{"formula": "diamond-cubic Ge", "case": "S_Ge, M_tot = 0 μ_B at q = +2, M_tot = 1 μ_B at q = +1", "xc": "DD-r2SCAN", "(2+/+) CTL above the VBM [eV]": 0.19, "(2+/+) CTL below the CBM [eV]": 0.52, "expt.": "Ge (Fd-3m): defect level below the conduction band 590 meV (for S, substitutional double donor, singly ionised state D+ (+/++)), defect level below the conduction band 590 meV (for S, double donor, singly ionised state D+ (+/++), substitutional)"}